{"formula": "Ba2Bi", "sg": "#139", "case": "r2SCAN structure", "xc": "HSE06 + Boltzmann transport with a constant mean free path", "remark": "not checked against measurements; without dispersion, so weakly bound layers or chains may lie too far apart", "transverse Lorentz-force magnetoresistance Δρ/ρ (mean over three axes, B × MFP = 100 T nm) [%]": 5.6, "transverse Lorentz-force magnetoresistance Δρ/ρ (mean over three axes, B × MFP = 1000 T nm) [%]": 120, "longitudinal orbital magnetoresistance Δρ/ρ at Bℓ = 100 T nm, averaged over three axes [%]": 3.4, "longitudinal orbital magnetoresistance Δρ/ρ at Bℓ = 1000 T nm, averaged over three axes [%]": 37}
{"formula": "amorphous In-Ga-Zn oxide (In:Ga:Zn = 1:2:1)", "case": "O atom (bonded to 3 Ga; 3.68 Å from the defect) at an O vacancy holding one H (charge -1; as H on metal; the missing O was bonded to 1 In, 2 Ga and 1 Zn; nearest metals Ga at 1.8 Å, In at 2.0 Å, In at 2.2 Å, Zn at 2.5 Å and In at 3.2 Å)", "xc": "LAK on r2SCAN geometries", "remark": "such values missed their lab check; a learned potential made the glass; the structure isn't a minimum in HSE06; metals trap two of the electrons, and in HSE06 such forms are almost never as stable as charge +1", "¹⁷O QCC (C_Q) [MHz]": 4.96}
{"formula": "niobium–tungsten neutral-atom pair in isolation", "case": "lowest electronic state found, head-on collision, by centre-of-mass energy", "xc": "scalar-relativistic LDA", "remark": "not checked against measurements", "distance of closest approach r0 at E = 300 eV [angstrom]": 0.932, "distance of closest approach r0 at E = 1000 eV [angstrom]": 0.705, "distance of closest approach r0 at E = 3000 eV [angstrom]": 0.520}
{"formula": "dissociation of H from adsorbed AlH2(N(CH3)3), leaving AlH(N(CH3)3)* with H* also adsorbed, on the Al-terminated (110) facet of Al3Ti", "xc": "r2SCAN+rVV10//rev-vdW-DF2", "remark": "the same calculation in rev-vdW-DF2 missed its lab check", "reaction barrier measured from the adsorbed reactant [eV]": 0.48}
{"formula": "the reaction IrCl(CO)3* + O* → IrCl(CO)2* + CO2* on Ir(111)", "xc": "optB88-vdW//rev-vdW-DF2", "remark": "this method puts whole depositions too far uphill", "ΔE_rxn (species adsorbed separately) [eV]": 0.14}
{"formula": "uncovered (111) face of CoSi2 with a terminal silicon–cobalt–silicon trilayer", "case": "C atom (in C2H5Al; bonded to 3 H and C) of reacted AlEt3 (split into C2H5Al (on Co and Si) and 2 × C2H5 (on Si)), coverage 0.91 per nm²", "xc": "RPBE ΔSCF on r2SCAN+rVV10 geometries", "remark": "its lab check passed, but had no case like this; other products may be lower", "C 1s BE (vs. EF, one-point calibration to experiment) [eV]": 284.40}
{"formula": "Sc-substituted m-phase ZrO2 (P21/c) with a Sc cation fraction of 6.25% and a compensating O-vacancy fraction of 1.56%", "case": "clamped to the polar phase's (111) plane at +2% biaxial strain, in its own lowest orientation, one quasi-random Zr30Sc2O63 cell", "xc": "HSE06 on r2SCAN+rVV10 geometries", "remark": "not checked against measurements", "total energy difference with respect to the Pca2_1 ferroelectric film [meV per formula unit]": -9.2}
{"formula": "3R-molybdenum disulfide", "sg": "#160", "case": "Ru at an interstitial site", "xc": "DFT-HSE06", "remark": "a lower state may be missing; less sure for a partly filled d or f shell; a charge may not be stable; this method missed its lab check", "charge-state transition level (2+/+) referenced to the VBM [eV]": 0.45, "charge-state transition level (2+/+) under the CBM [eV]": 0.89, "charge-state transition level (+/0) referenced to the VBM [eV]": 0.65, "charge-state transition level (+/0) under the CBM [eV]": 0.69, "charge-state transition level (0/-) referenced to the VBM [eV]": 1.13, "charge-state transition level (0/-) under the CBM [eV]": 0.20}
{"formula": "Cl_O defect in a-Ga-Zn-O (Ga/Zn = 1/1)", "case": "charge -1, as a chloride ion, with two electrons trapped near it, with Cl bonded to Zn at 2.21 Å, Zn at 2.64 Å", "xc": "DFT-r2SCAN", "remark": "a learned potential made the glass; the ion has left its site, so it's more like an interstitial near a neutral vacancy", "highest harmonic vibrational frequency of the defect atoms (host fixed) [cm⁻¹]": 288, "QTAIM charge of that Cl atom [e]": -0.67}
{"formula": "(2×2)-O/Ru(0001) (0.25 ML, hcp hollow)", "case": "surface Ru atom (bonded to 9 Ru, and to Cl of the adsorbate; 1.2 Å below the adsorbate-free surface's top heavy atom) beside intact adsorbed HCl, coverage 0.99 per nm²", "xc": "r2SCAN+rVV10", "remark": "at best metastable, as a reacted form is lower", "minimum Ru–Ru bond length [angstrom]": 2.58, "maximum Ru–Ru bond length [angstrom]": 2.72, "interatomic distance of the Ru-Cl bond (substrate to adsorbate) [angstrom]": 2.56}
{"formula": "Hf(NMe2)4 adsorbed on Si0.5Ge0.5(100)-(2×1), with one Cl on each dimer atom", "case": "coverage 0.82 per nm², reacted: HfC8H24N4Cl (with Cl from the surface, on Si)", "xc": "r2SCAN+rVV10", "remark": "not checked against measurements; one random arrangement of the alloy; other products may be lower", "E_ads for reactive adsorption from the gas phase (negative if exothermic) [eV]": -1.11}
{"formula": "Si dangling-bond defect backed by Ge, O and Si, one each, near the interface of HfO2/SiO2 on Si0.75Ge0.25(001) strained to Si", "case": "0.6 Å into the Si0.75Ge0.25 from interface 1, the upper (001) face of Si0.75Ge0.25 against SiO2, total charge 0, reaction: Si-F + H2O → Si-OH + HF", "xc": "DFT-r2SCAN", "remark": "one path at one site in one model; more than one step, with one saddle converged; not checked against measurements", "activation barrier in the forward direction [eV]": 3.20, "back-reaction barrier, Eb,rev [eV]": 1.33}
{"formula": "V_O point defect at the 180° DW on (100) in o-Hf0.5Zr0.5O2 (Pca2_1)", "case": "with the tetragonal pattern reversed and the polar layers in register, cations ordered in planes that alternate along c, charge +2, defect at (0.25, 0.25, 0.25) of the non-polar parent's cell, 4-fold O site, one defect per 51 Å² of wall, wall moving with oxygen crossing the cation plane", "xc": "LDA on r2SCAN+rVV10 geometries", "remark": "not checked against measurements; the wall slides freely from some places; a well on the path isn't counted; uncorrected for its images' field, which can attract the wall", "Ea for domain-wall motion past the defect (overall, easy direction) [eV]": 0.401, "overall activation energy for the domain wall to cross the defect, harder direction [eV]": 0.478}
{"formula": "β-Si3N4(0001) slab with coverages of 6.0 nm⁻² for Si-H and 6.0 nm⁻² for NH", "case": "HfCl4 adsorbed, 1.50 nm² cell", "xc": "r2SCAN+rVV10", "remark": "not checked against measurements", "energy change on adsorption of the intact molecule (negative if bound) [eV]": -0.66}
{"formula": "pristine Mo(110)", "case": "reaction CF3COOH → C2OF3* + O* + H* (in which further bonds part too), 1.12 nm² cell", "xc": "rev-vdW-DF2//r2SCAN+rVV10", "remark": "r2SCAN+rVV10 missed its lab check on barriers", "ΔE‡ (from the adsorbed state) [eV]": 0.62, "ETS − E(separated reactants) [eV]": -1.48}
{"formula": "Nb(110) at a terrace loading of 7.3 F/nm²", "case": "etch step *NbF2 + *F → NbF3(g) (the Nb is an adatom, and takes F from the terrace), 1.23 nm² cell", "xc": "r2SCAN+rVV10", "remark": "not checked against measurements; the open-shell product is less sure", "highest overall barrier between any state and a later state, with the desorption step counted [eV]": 4.09}
{"formula": "Hf(MeCp)2Me(OMe) adsorbed on bare TiN(100)", "case": "coverage 0.56 per nm², intact", "xc": "r2SCAN+rVV10", "min. d(O–Ti), adsorbate O to surface Ti [angstrom]": 2.41, "maximum change in Hf–O bond length upon adsorption [angstrom]": 0.111, "maximum change in Hf–C bond length upon adsorption [angstrom]": -0.036, "maximum change in C–O bond length upon adsorption [angstrom]": 0.031}
{"formula": "Ti-decorated Σ9 (114)[1-10] symmetric tilt grain boundary in fcc Cu", "case": "substituting for Cu, 3.69 solute atoms per nm²", "xc": "LAK + Landauer transport", "remark": "the same calculation in r2SCAN missed its lab check on pure metals' clean boundaries; a lower structure may exist; may not be converged", "excess specific resistance relative to the clean boundary [fΩ m²]": 0.282, "RA [fΩ m²]": 0.404, "electron reflection coefficient R (mean) [%]": 31.3, "area-normalised Landauer conductance, G/A [×10¹⁵ S/m²]": 0.7755}
{"formula": "single F-for-Sc substitution in the terminating Sc plane of ScSi(010)", "case": "axes c < a < b, F relaxes off the site", "xc": "BEEF-vdW on rescaled rev-vdW-DF2 geometries", "remark": "the same calculation in rev-vdW-DF2 missed its lab check on pure metals; run without spin, though it may be magnetic; metastable, as the impurity lies over 1 eV lower away from the site", "substitution energy of F for Sc (F referenced to gas-phase HF minus ½ H2, Sc to solid Sc) [eV]": 2.52, "E_seg (vs. equivalent site 4.8 Å deep, negative when this site is preferred) [eV]": 0.08}
{"formula": "Sb-doped layered hexagonal AlN (16.7% of cation sites, layers held flat)", "case": "stress-free, one quasi-random Al40Sb8N48 cell", "xc": "DFT-r2SCAN", "remark": "not checked against measurements", "relative energy (wurtzite phase = 0) [meV per formula unit]": 283.4}
{"formula": "amorphous InGaZnO_x (In/Ga/Zn molar ratio 1/1/4)", "case": "Ga atom (bonded to 4 O; 3.30 Å from the defect) at an O vacancy holding one H (charge -1; as H on metal; the missing O was bonded to 1 Ga and 2 Zn; nearest metals Zn at 1.6 Å, Zn at 1.7 Å, Zn at 2.1 Å, Zn at 2.2 Å and Zn at 3.3 Å)", "xc": "DFT-r2SCAN", "remark": "such values missed their lab check; a learned potential made the glass; it may ionize in a larger cell; metals trap two of the electrons, and in HSE06 such forms are almost never as stable as charge +1; includes a lasting rearrangement of the glass", "⁷¹Ga quadrupolar coupling constant C_Q [MHz]": -7.5, "quadrupolar asymmetry parameter ηQ": 0.45}
{"formula": "the gas-phase dissociation GaCl2(OSiMe3)⁺ → GaCl(OSiMe3) + Cl⁺", "xc": "ωB97M-V//ωB97X-D3(BJ)", "remark": "not checked against measurements", "dissociation energy (T = 0 K) [eV]": 7.91}
{"formula": "Al2O3/Al0.25Ga0.75N(0001)", "case": "O atom (bonded to 3 Al at 1.86 to 1.91 Å; 2.4 Å from the defect's centre; 1.3 Å into the amorphous Al2O3 from the interface at the N face (000-1) of Al0.25Ga0.75N) at an O vacancy (charge +2; 3.2 Å into the amorphous Al2O3 from the interface at the N face (000-1) of Al0.25Ga0.75N) in a stack", "xc": "PBEsol ΔSCF on HSE06 geometries", "remark": "atoms' shifts narrowly missed their lab check; one small model of the interface; the glass has partly ordered; includes a wider rearrangement of the stack; atoms move off their sites; not converged with the cell's size", "ΔEB(O 1s) relative to the same atom in the defect-free system [eV]": 0.69, "initial-state part of the defect-induced O 1s BE shift (same atom, with vs. without the defect) [eV]": 0.73}
{"formula": "[Cu(NO2)(H2O)3] in water", "case": "roughly tetrahedral, singlet, ligand bound by 1 N; ligand, in any protonation state: nitrite", "xc": "B3LYP-D4/C-PCM with 12 explicit outer waters", "mean copper–ligand nitrogen bond length [angstrom]": 1.941, "mean Cu–O(water) bond distance [angstrom]": 2.228, "number of solute–H···OH₂ hydrogen bonds to the outer waters": 5, "nHB accepted from outer-shell waters": 5}